DFT results

| Formula | Case | Functional | Remark | Result |
|---|---|---|---|---|
| amorphous In-Ga-Zn oxide (In:Ga:Zn = 1:1:4) | O atom (bonded to 1 In and 3 Zn; 3.12 Å from the defect) at an O vacancy (charge 0; the missing O was bonded to 4 Zn; nearest metals Zn at 1.7 Å, Zn at 1.8 Å, Zn at 2.0 Å, Zn at 2.1 Å and Zn at 2.8 Å) | r2SCAN meta-GGA | such values missed their lab check; a learned potential made the glass | quadrupole coupling C_Q of ¹⁷O -2.91 MHz; field-gradient asymmetry η 0.65 |
| InGaZnO4 in a low-density amorphous state at 5.24 g/cm³ | O atom (bonded to 1 In and 2 Zn; 2.93 Å from the defect) at interstitial H (charge -1; as H on metal; nearest metals Zn at 1.7 Å, Zn at 1.8 Å, Zn at 3.5 Å, Ga at 3.6 Å and In at 3.7 Å) | LAK on r2SCAN geometries | such values missed their lab check; a learned potential made the glass; usually not the lowest form at this charge; includes a lasting rearrangement of the glass | quadrupole coupling C_Q of ¹⁷O 3.10 MHz |
| amorphous In-Ga-Zn-O (In:Ga:Zn = 3:1:1) | O atom (bonded to 2 In and 2 Zn; 3.58 Å from the defect) at an O vacancy (charge +2; the missing O was bonded to 1 In and 3 Zn; nearest metals Zn at 2.2 Å, Zn at 2.6 Å, In at 2.7 Å, Zn at 2.7 Å and Zn at 3.3 Å) | HSE06 on r2SCAN geometries | such values missed their lab check; a learned potential made the glass; the sign means little, as η is near 1 | quadrupole coupling C_Q of ¹⁷O -1.60 MHz |
| amorphous In-Ga-Zn oxide (In:Ga:Zn = 4:2:3) | O atom (neighbours Ga at 1.87 Å (which has 5 O), Zn at 1.97 Å (4 O), In at 2.11 Å (6 O); 3.07 Å from the defect) at an O vacancy (charge 0; the missing O was bonded to 1 In, 1 Ga and 1 Zn; nearest metals In at 1.4 Å, Zn at 1.9 Å, Zn at 2.7 Å, Ga at 3.1 Å and In at 3.4 Å) | HSE06 on r2SCAN geometries | such values missed their lab check; a learned potential made the glass | quadrupole coupling C_Q of ¹⁷O 3.69 MHz; field-gradient asymmetry η 0.53 |
| amorphous In-Ga-Zn oxide (In:Ga:Zn = 2:2:1) | O atom (bonded to 2 Ga and 1 Zn at 1.81 to 2.08 Å), defect-free, quenched sample 6 | LAK on r2SCAN geometries | such values missed their lab check; a learned potential made the glass | quadrupole coupling C_Q of ¹⁷O 4.60 MHz |
| amorphous In-Ga-Zn-O (In:Ga:Zn = 1:1:2) | O atom (bonded to 2 In, 1 Ga and 1 Zn; 3.17 Å from the defect) at an O vacancy holding one H (charge +1; as H on metal; the missing O was bonded to 2 In and 2 Zn; nearest metals In at 1.9 Å, Zn at 2.5 Å, In at 2.6 Å, Zn at 3.0 Å and Zn at 3.4 Å) | HSE06 on r2SCAN geometries | such values missed their lab check; a learned potential made the glass | quadrupole coupling C_Q of ¹⁷O 4.22 MHz |
| amorphous In-Ga-Zn-O (In:Ga:Zn = 1:3:6) | O atom (bonded to 1 Ga and 3 Zn; 3.34 Å from the defect) at interstitial H (charge -1; as a hydroxyl; nearest metals Zn at 2.4 Å, Zn at 2.4 Å, Zn at 2.6 Å, Zn at 2.7 Å and In at 2.7 Å) | LAK on r2SCAN geometries | such values missed their lab check; a learned potential made the glass; it may ionize in a larger cell; metals trap two of the electrons, and in HSE06 such forms are almost never as stable as charge +1 | quadrupole coupling C_Q of ¹⁷O -1.65 MHz |
| amorphous In-Ga-Zn-O (In:Ga:Zn = 4:1:1) | O atom (bonded to 3 In and 1 Zn; 3.85 Å from the defect) at an O vacancy holding one H (charge -1; as H on metal; the missing O was bonded to 1 In and 2 Ga; nearest metals Zn at 1.7 Å, In at 1.8 Å, In at 2.3 Å, In at 2.4 Å and Ga at 3.5 Å) | HSE06 on r2SCAN geometries | such values missed their lab check; a learned potential made the glass; metals trap two of the electrons, and in HSE06 such forms are almost never as stable as charge +1 | quadrupole coupling C_Q of ¹⁷O -2.37 MHz |
| a-In-Ga-O (cation ratio In:Ga = 3:1) | O atom (bonded to 1 In and 2 Ga at 1.87 to 2.19 Å), sample 3, generated by quenching, no defect introduced | r2SCAN meta-GGA | such values missed their lab check; a learned potential made the glass | quadrupole coupling C_Q of ¹⁷O -3.98 MHz; field-gradient asymmetry η 0.70 |
| amorphous In-Ga-Zn-O (In:Ga:Zn = 2:1:2) | O atom (bonded to 2 Ga and 1 Zn; 2.92 Å from the defect) at an O vacancy holding two H (charge 0; as two H on metals; the missing O was bonded to 1 In, 1 Ga and 2 Zn; nearest metals Zn at 2.0 Å, Zn at 2.0 Å, Ga at 2.5 Å, In at 2.8 Å and Zn at 3.1 Å) | LAK on r2SCAN geometries | such values missed their lab check; a learned potential made the glass; includes a lasting rearrangement of the glass | quadrupole coupling C_Q of ¹⁷O 5.22 MHz |
| amorphous In-Ga-Zn-O (In:Ga:Zn = 3:2:1) | O atom (bonded to 2 In and 1 Ga at 1.83 to 2.11 Å), sample 2, generated by quenching, no defect introduced | r2SCAN meta-GGA | such values missed their lab check; a learned potential made the glass | quadrupole coupling C_Q of ¹⁷O 5.25 MHz; field-gradient asymmetry η 0.24 |
| amorphous In-Ga-Zn-O (In:Ga:Zn = 2:1:3) | O atom (bonded to 2 In, 1 Ga and 1 Zn; 3.85 Å from the defect) at an O vacancy (charge 0; the missing O was bonded to 1 In, 1 Ga and 2 Zn; nearest metals Zn at 1.7 Å, In at 1.7 Å, Ga at 2.0 Å, Zn at 2.4 Å and Zn at 3.5 Å) | LAK on r2SCAN geometries | such values missed their lab check; a learned potential made the glass; it may ionize in a larger cell; includes a lasting rearrangement of the glass | quadrupole coupling C_Q of ¹⁷O 0.48 MHz |